| compound | symmetry | theory | result |
|---|---|---|---|
| NbMoSi4 | P4/mmm | r2SCAN meta-GGA | heat of formation -0.44 eV/atom |
| Ba3Nb6Si4O26 | P31m | r2SCAN meta-GGA | shear modulus G 68 GPa; modulus of elasticity 163 GPa |